Calculated properties

* bare copper(111), tricarbonyl(trimethylenemethane)ruthenium adsorbed on a full inhibitor layer of (dimethylamino)dimethyl(octyl)silane (bound by SiMe2(nOct)(NMe2) → SiC12H28N* + ½ H2; 1.3 per nm²), less one molecule per cell,, 1.48 nm² of surface per supercell: rev-vdW-DF2//r2SCAN+rVV10 (remark: not checked against measurements) molecular adsorption energy (negative if bound) -0.63 eV
* bare TiN(100) slab, reaction Ru(tmm)(CO)3 → Ru(tmm)(CO)2* + CO* (Ru(tmm)(CO)3 = tricarbonyl(trimethylenemethane)ruthenium) at a full inhibitor layer of iodoethane (bound by EtI → C2H5* + I*; 1.7 per nm²), 1.78 nm² of surface per supercell: r2SCAN+rVV10 (remark: an unconfirmed saddle) reacting Ru-C distance at the transition state 2.42 Å, reacting C-Ti distance at the transition state 2.25 Å
* amorphous HfO₂ film surface with an areal OH density of 6.7/nm², reaction O-H* + ZnEt2 → O-ZnEt* + C2H6 (ZnEt2 = diethylzinc) at a full inhibitor layer of aniline (bound by aniline + OH* → C6H6N* + H2O; 4.2 per nm²), lateral cell area 1.19 nm², under 10 Pa of gas: transition-state theory on ωB97M-V//r2SCAN+rVV10 (remark: not checked against measurements; one patch of a glass that a learned potential made; with estimated vibrations) log10 of the net rate per site in s⁻¹, ignoring competing reactions (150 °C) -11.0, log10 of the net rate per site in s⁻¹, ignoring competing reactions (250 °C) -9.3, log10 of the net rate per site in s⁻¹, ignoring competing reactions (350 °C) -8.1
* W(110) with a (2×1) array of threefold-coordinated O adatoms at a coverage of 0.5 ML, reaction [C2H6N]* + HfCl4 → Cl* + [C2H6N]HfCl3* at a full inhibitor layer of (dimethylamino)trimethylsilane (bound by SiMe3(NMe2) → SiC3H9* + C2H6N*; 1.2 per nm²), lateral cell area 1.70 nm², under 10 Pa of gas: transition-state theory on optB88-vdW//r2SCAN+rVV10 (remark: not checked against measurements; a higher saddle may lie on the way; an unconfirmed saddle; other bonds change too; the product can fall back, so it assumes a further step that takes 1 s; with estimated vibrations) log10 of the net rate per site in s⁻¹, ignoring competing reactions (150 °C) -0.3, log10 of the net rate per site in s⁻¹, ignoring competing reactions (250 °C) 1.8, log10 of the net rate per site in s⁻¹, ignoring competing reactions (350 °C) 0.5
* bare ruthenium(0001), reaction C7H5O* + H2 → benzaldehyde + H* at a full inhibitor layer of benzaldehyde (bound by benzaldehyde → C7H5O* + ½ H2; 2.5 per nm²), lateral cell area 1.57 nm², under 10 Pa of gas: transition-state theory on r2SCAN+rVV10 (remark: this method missed its lab check on layers' densities and losses; includes a rearrangement of the surface; the loss may only thin the layer) log10 of the net rate per site in s⁻¹, ignoring competing reactions (150 °C) -21.8, log10 of the net rate per site in s⁻¹, ignoring competing reactions (250 °C) -15.9, log10 of the net rate per site in s⁻¹, ignoring competing reactions (350 °C) -11.9, log10 of the net rate per site in s⁻¹, ignoring competing reactions (450 °C) -9.0
* amorphous Ta₂O₅ film surface with an areal OH density of 4.7/nm², (1,3-cyclohexadiene)(p-cymene)ruthenium adsorbed, 1.27 nm² of surface per supercell: transition-state theory on rev-vdW-DF2//r2SCAN+rVV10 (remark: not checked against measurements; one patch of a glass that a learned potential made; the slab has a lower form) Arrhenius activation energy of molecular desorption (250 °C) 1.07 eV, log10 of the rate constant of molecular desorption in s⁻¹ (150 °C) 6.3, log10 of the rate constant of molecular desorption in s⁻¹ (250 °C) 8.7, log10 of the rate constant of molecular desorption in s⁻¹ (350 °C) 10.4, log10 of the rate constant of molecular desorption in s⁻¹ (450 °C) 11.6
* amorphous SiO₂ film surface with an areal OH density of 4.1/nm², HfCl4 adsorbed on a full inhibitor layer of phenylphosphonic acid (bound by PhPO3H2 + OH* → PC6H6O3* + H2O; 3.4 per nm²), less one molecule per cell,, lateral cell area 1.45 nm², under 10 Pa of gas: transition-state theory on optB88-vdW//r2SCAN+rVV10 (remark: not checked against measurements; one patch of a glass that a learned potential made; the slab has a lower form; with estimated vibrations) log10 of the equilibrium fractional coverage by the intact molecule, ignoring reactions (250 °C) 0.0
* bare molybdenum(110), reaction MoF6 → MoF4* + F* + F* at a full inhibitor layer of butanethiol (bound by BuSH → C4H9S* + ½ H2; 5.9 per nm²), lateral cell area 1.54 nm², under 10 Pa of gas: transition-state theory on rev-vdW-DF2//r2SCAN+rVV10 (remark: not checked against measurements; each molecule is taken to wait as the bound ion; from a constrained structure, not a true saddle; the adsorbed precursor is ionized, so this holds only at about one per cell; the inhibitors move aside, over an unknown barrier; the product can fall back, so it assumes a further step that takes 1 s; the top may be a constrained point on the way into the layer; with estimated vibrations) log10 of the net rate per site in s⁻¹, ignoring competing reactions (250 °C) -5.8, log10 of the net rate per site in s⁻¹, ignoring competing reactions (400 °C) -5.1, log10 of the net rate per site in s⁻¹, ignoring competing reactions (550 °C) -6.3
* Si(100)-(2×1), with one H on each dimer atom, carrying the product of RuO4 → RuO3* + O* (with further changes of bonds, opening one of the surface's Si-Si bonds, with one of its O inserted into a bond of the surface), reaction RuO(μ-O)2* + H2 → RuH(OH)(μ-O)2*, 1.18 nm² cell: HSE06-D3(BJ)//r2SCAN+rVV10 (remark: not checked against measurements; its electronic state is in doubt; the precursor's own reaction is doubtful; the reference surface relaxed to a lower form; the surface rearranged as it relaxed) activation barrier (from the adsorbed state) 0.16 eV, transition-state energy (relative to the separated reactants) 0.06 eV, largest barrier from a minimum on the path itself 1.14 eV
* bare TaN(100) (cubic, distorted), reaction C2H3O2* + H2 → AcOH + H* at a full inhibitor layer of acetic acid (bound by AcOH → C2H3O2* + ½ H2; 5.2 per nm²), 1.54 nm² of surface per supercell: optB88-vdW//r2SCAN+rVV10 (remark: r2SCAN+rVV10 missed its lab check on layers' densities and losses; a structure isn't fully relaxed; the ideal slab's distortion is peculiar to this cell) reaction energy (from the separated reactants to the separated products) 2.81 eV, desorption energy of the gaseous product 1.85 eV
* amorphous Si₃N₄ surface with 4.3 NH₂ nm⁻² and 4.3 NH nm⁻², reaction N-H* + Y(MeCp)3 → N-Y(MeCp)2* + MeCpH (Y(MeCp)3 = tris(methylcyclopentadienyl)yttrium), lateral cell area 1.16 nm², under 10 Pa of gas: transition-state theory on optB88-vdW//r2SCAN+rVV10 (remark: not checked against measurements; its edge-sharing tetrahedra may be unusually reactive; one patch of a glass that a learned potential made; the reference surface relaxed to a lower form; the slab has a lower form) Arrhenius activation energy of desorption of the gaseous product (250 °C) 0.87 eV, log10 of the rate constant of desorption of the gaseous product in s⁻¹ (250 °C) 8.8